Task: estimate the HSE06 result for monoclinic C₂₀H₁₂B₂Br₂ in P2₁/c, monoclinic.
Answer: calculated bandgap energy 2.6 eV

Task: estimate the r2SCAN result for orthorhombic Ti₅Nb₂Rh in Fmm2, orthorhombic.
Answer: avg. Bader vol. (Ti) 12.5 Å3, avg. Bader vol. (Nb) 22.2 Å3 and avg. Bader vol. (Rh) 25.1 Å3

Task: estimate the r2SCAN result for orthorhombic TiNb₂Ir₃ in Cmmm, orthorhombic.
Answer: volume-normalised absorption cross-section of a small spherical particle in water over 400–700 nm 7.6 μm²/μm³ and volume-normalised absorption cross-section of a small spherical particle in water over 700–1350 nm 5.7 μm²/μm³

Task: estimate the r2SCAN result for VRuRhIr in Pmmm.
Answer: Drude plasma frequency 6.09 eV, rms band velocity at the Fermi level 5.05 ×10⁵ m/s, figure of merit ρ0λ 7.29 ×10⁻¹⁶ Ω m², lowest plasma frequency ωp 5.74 eV, ħω_p (max) 6.56 eV and ρλ product along the best axis 6.62 ×10⁻¹⁶ Ω m²

Task: estimate the r2SCAN result for orthorhombic Hf₇AuC₅ in Cmcm, orthorhombic.
Answer: ρ × λ (worst axis) 55.8 ×10⁻¹⁶ Ω m²

Q: What does r2SCAN give for D019 Mg₃Al?
A: The ε″ (interband, 0.5 eV) is 109, the ε″ (interband, 0.75 eV) is 95, the ε″ (interband, 1 eV) is 81, the ε″ (interband, 1.25 eV) is 41, the ε″ (interband, 1.5 eV) is 33 and the ε″ (interband, 2 eV) is 18.

Q: What does r2SCAN give for HfZrPdAg in P4mm?
A: The ε″ (interband, 0.5 eV) is 8.5, the ε″ (interband, 0.75 eV) is 19, the ε″ (interband, 1 eV) is 34, the ε″ (interband, 1.25 eV) is 40, the ε″ (interband, 1.5 eV) is 34 and the ε″ (interband, 2 eV) is 17.

Task: estimate the r2SCAN result for orthorhombic SrMg₂Zn₃ in Cmcm, orthorhombic.
Answer: ρ × λ (worst axis) 21.2 ×10⁻¹⁶ Ω m²

Task: estimate the r2SCAN+rVV10 result for trigonal NaCaPuBr₆ in P3̄1c, trigonal.
Answer: calculated Eg (direct) 1.10 eV and calculated fundamental gap including spin–orbit effects 0.95 eV

Task: estimate the r2SCAN result for orthorhombic W₂RuIr₅ in Amm2, orthorhombic.
Answer: Vzz at the Ru nucleus -3.48 ×10²¹ V/m², ruthenium electric field gradient (EFG) asymmetry parameter 0.35, Ru quadrupolar coupling constant CQ (absolute value) 38.7 MHz and highest zero-field quadrupole resonance frequency of the Ru nuclei 11.4 MHz

Q: What does HSE06 give for La4SiAs2Se in P2/m?
A: The calculated bandgap energy is 0.0 eV.

Q: What does HSE06 give for triclinic Ca(BC₄N₄)₂·3H₂O in P1̄, triclinic?
A: The calculated bandgap energy is 7.3 eV.

Task: estimate the r2SCAN+U shifted to the HSE06 gap result for RbVBP2O8(OH) in P21/c.
Answer: lowest photon energy with direct absorption coefficient α_dir ≥ 1 μm⁻¹ 3.36 eV, calculated offset of the absorption onset above the band gap 0.08 eV, lowest photon energy with direct absorption coefficient α_dir ≥ 10 μm⁻¹ 5.53 eV, α at 589 nm (direct transitions only) 0.00 per μm and theoretical maximum power conversion efficiency of a 0.5 μm thick solar cell from direct absorption 1.6 %

Q: What does r2SCAN give for V2CrSi in Ama2 (remark: metallic, and in good metals electrons carry most of the heat)?
A: The Pugh's ratio B/G is 1.71, the longitudinal acoustic velocity is 8.10 km/s, the shear-wave speed cs is 4.65 km/s, the average sound velocity is 5.16 km/s, the Debye characteristic temperature is 668 K and the κ_min is 1.8 W/mK.

Q: What does r2SCAN+rVV10 give for K2Mg(CO3)2·4H2O in P21/c?
A: The 44 component of the elastic stiffness tensor in Voigt notation is 16.1 GPa, the 55 component of the elastic stiffness tensor in Voigt notation is 12.5 GPa, the 66 component of the elastic stiffness tensor in Voigt notation is 10.1 GPa, the 15 component of the elastic stiffness tensor in Voigt notation is 7.7 GPa, the 25 component of the elastic stiffness tensor in Voigt notation is 6.0 GPa and the 35 component of the elastic stiffness tensor in Voigt notation is -0.2 GPa.

Task: estimate the r2SCAN result for Ca2NiIn8 in P4/mmm.
Answer: ε″ (interband, 0.5 eV) 89, ε″ (interband, 0.75 eV) 91, ε″ (interband, 1 eV) 61, ε″ (interband, 1.25 eV) 42, ε″ (interband, 1.5 eV) 40 and ε″ (interband, 2 eV) 21

Q: What does r2SCAN give for triclinic V₆Ga₂Al in P1̄, triclinic?
A: The real relative permittivity (n² − k²) at 633 nm is 1.6 and the Im(ε) at 633 nm is 25.

Task: estimate the HSE06 result for cubic Rb₂CuAsCl₆ in Fm3̄m, cubic.
Answer: calculated bandgap energy 1.5 eV

Task: estimate the r2SCAN result for monoclinic ScPt₂ in C2/m, monoclinic.
Answer: Drude plasma frequency 4.09 eV, rms band velocity at the Fermi level 4.90 ×10⁵ m/s, figure of merit ρ0λ 15.7 ×10⁻¹⁶ Ω m², lowest plasma frequency ωp 3.77 eV, ħω_p (max) 4.48 eV and ρλ product along the best axis 13.3 ×10⁻¹⁶ Ω m²

Q: What does r2SCAN+rVV10 give for Ba2SrBi2 in Cmc21?
A: The 44 component of the elastic stiffness tensor in Voigt notation is 10.9 GPa, the 55 component of the elastic stiffness tensor in Voigt notation is 17.7 GPa and the 66 component of the elastic stiffness tensor in Voigt notation is 19.2 GPa.

Task: estimate the r2SCAN result for tetragonal SrAg₂Ga₂ in I4/mmm, tetragonal.
Answer: unscreened Drude ħω_p 6.33 eV, minimum unscreened plasma energy over polarizations 4.62 eV, first (lowest) plasmon energy 10.69 eV, localized surface plasmon resonance quality factor −ε1/ε2 at 633 nm 1.5, solar absorptance of an opaque sample 24 % and T_lum (film thickness 10 nm) 36 %

Task: estimate the r2SCAN+U result for rhombohedral Y₂MnSnO₆ in R3, rhombohedral.
Answer: enthalpy of formation -2.9 eV/atom

Q: What does r2SCAN give for Ba3Sr3PuO8 in R-3m?
A: The modulus of the Pu atomic spin moment with SO coupling is 3.38 μ_B and the total spin magnetization with SOC is 3.84 μB per formula unit.

Q: What does r2SCAN with spin–orbit coupling give for C7H4Ag2O6S in C2/c?
A: The energy separation of the spin-split valence bands is 0.00 meV, the valence-band spin-splitting coefficient α is 0.00 eV Å, the energy separation of the spin-split conduction bands is 0.00 meV and the spin-splitting strength α in the conduction band is 0.00 eV Å.

Q: What does HSE06 give for cubic SiAs₄Se₈ in F4̄3m, cubic?
A: The calculated bandgap energy is 1.0 eV.

Q: What does HSE06 give for orthorhombic FrGaO₂ in Ima2, orthorhombic?
A: The calculated bandgap energy is 4.5 eV.

Task: estimate the r2SCAN+rVV10 result for monoclinic Bi₄MnSe₇ in C2/m, monoclinic.
Answer: 11 component of the elastic stiffness tensor in Voigt notation 64.7 GPa, 12 component of the elastic stiffness tensor in Voigt notation 29.6 GPa, 13 component of the elastic stiffness tensor in Voigt notation 24.3 GPa, 22 component of the elastic stiffness tensor in Voigt notation 87.4 GPa, 23 component of the elastic stiffness tensor in Voigt notation 20.1 GPa and 33 component of the elastic stiffness tensor in Voigt notation 64.3 GPa

Q: What does r2SCAN give for tetragonal Nb₄VMo₅ in P4/mmm, tetragonal?
A: The ε″ (interband, 3 eV) is 20 and the ε″ (interband, 5 eV) is 19.

Q: What does r2SCAN shifted to the HSE06 gap with spin–orbit coupling give for monoclinic CsTaI₆ in C2/c, monoclinic?
A: The real part of the refractive index for E ∥ b at 589 nm is 2.90, the refractive index at 589 nm in a direction 3° from the a axis is 3.04 and the 589 nm index of refraction with vibration direction nearly normal to (001) is 3.07.

Q: What does r2SCAN give for tetragonal La₂Cu₄ZnSi₃ in P4̄m2, tetragonal?
A: The Vzz at the La nucleus is 6.63 ×10²¹ V/m², the lanthanum electric field gradient (EFG) asymmetry parameter is 0.55, the La quadrupolar coupling constant CQ (absolute value) is 33.0 MHz, the highest zero-field quadrupole resonance frequency of the La nuclei is 6.86 MHz, the Vzz at the Zn nucleus is -1.72 ×10²¹ V/m² and the zinc electric field gradient (EFG) asymmetry parameter is 0.00.

Task: estimate the r2SCAN result for LaPdGe in I41md.
Answer: compression modulus 94 GPa

Task: estimate the r2SCAN result for tetragonal TiRh₄ in I4/m, tetragonal.
Answer: real relative permittivity (n² − k²) at 633 nm -19 and Im(ε) at 633 nm 46